rev-vdW-DF2 gives SiSe in Cmc21 an average volume per atom of 24.3 Å³ per atom.
r2SCAN, for the best-conducting or the mean polarisation gives NiCuSb2 in P-3m1 a lowest plasmon resonance energy (max-conductivity or avg. polarization) of 16.44 eV.